DFT results

trigonal Hf2ZrSe3Te3 (P3m1), titanium incorporated on the hafnium sublattice (site 2 of 2), 1 in 8; PET-OMAD-S (machine-learned potential) (remark: doubtful: it includes the strain energy of another functional's geometry); substitution energy 0.53 eV
monoclinic ordered Cd0.2Mg0.6Zn0.2Te (Pm); DFT (PBEsol); density 4.550 g/cm³; mean distance to the nearest neighbour 2.734 Å; lattice constant a 7.826 Å; lattice constant b 4.504 Å; lattice constant c 18.60 Å; β of the conventional cell 98.26 °